Computed values

[GGA-PBEsol] Ruddlesden-Popper Sr2SnO4, stress-free, space group P42/ncm (remark: not checked against measurements): lowest Γ-point optical phonon frequency (28-atom cell, no LO-TO splitting) = 58 cm-1, ω_max(Γ) (optical modes, 28-atom cell, no LO-TO splitting) = 726 cm-1
[GGA-PBEsol] superlattice of alternating rutile TiO2 and HfO2 layers in the (110) orientation, (m, n) = (3, 1) cation planes, stress σ = 0, SG Pm (remark: not checked against measurements; the rutile cell can't hold a distortion that may lower it): lowest Γ-point optical phonon frequency (48-atom cell, no LO-TO splitting) = 43 cm-1, ω_max(Γ) (optical modes, 48-atom cell, no LO-TO splitting) = 879 cm-1